Calculated properties

compound & space group & case & theory & remark & lowest optical phonon at the zone centre (negative if imaginary) [cm⁻¹] \\
\hline
HfSiCSn & P3m1 & - & HSE06 & - & 19.14 \\
Ca5VO6 & C2/m & - & PBEsol & not the ground state & 184.1 \\
TiWS$_2$Se$_2$ & P$\bar{6}$m2 & on the lattice of WNbS2Se2 & GFN1-xTB (tight binding) & - & 17.79 \\
Si3C2 & Cm & +1.6% biaxial strain in the (001) plane, other dimensions held & MEAM (force field) & doubtful: it relaxed to a cell whose proportions differ from the given one's by over 8% & -329.0 \\